Simulation summary

When a F_{O}-Al_{Hf} pair in hafnium oxide (Pca2_1, No. 29) (charge +1, spin 1/2, on the O site with 3 Hf at a mean 2.10 Å, about C1 symmetry, nucleus: F with 2 Hf at 2.10 to 2.24 Å and 1 Al at 2.32 Å, part of the defect, 2.92 Å from the atom with the most spin) is calculated with r²SCAN on HSE06 geometries (remark: a lower, rearranged state exists; the electron may be partly the host's own), the integrated spin magnetization in the atom's Voronoi volume is -0.001 electrons.
We ran r²SCAN+rVV10 on a gain peak (mostly the O-H stretch of weakly hydrogen-bonded OH bonded to Si) in the infrared difference spectrum (after less before, reacting groups only, field normal to the surface, 20 cm-1 line width) of the step O-SiMe3* + ZnEt2 → O-ZnEt* + SiMe3Et (earlier: SiMe3(NMe2) binds at O-H and loses NMe2 as HNMe2) on α-cristobalite SiO2(101) with 4.9 single silanols per nm² (1.6 nm² cell) (remark: not checked against measurements; the product may have lower forms) and found that its IR intensity gain per cell, expressed as a single line of equal peak height is 86 km/mol.
When the band of the rock of SiH2 bonded to two Ge (one mode per cell) at the reacting site after the step SiH2(g) → SiH2* (at neighbouring atoms of two dimers in one row (bare Ge and bare Ge)) on clean Si(001)-2×1 (2.4 nm² cell) is calculated with r²SCAN+rVV10 (remark: not checked against measurements; the product may have lower forms), the infrared intensity I⊥ (per cell, field perpendicular to the surface plane) is 0.5 km/mol.